DFT results

Q: What does GGA-PBEsol give for ZrTaAu8 [P4/m]?
A: The formation energy per atom is -0.2 eV/atom.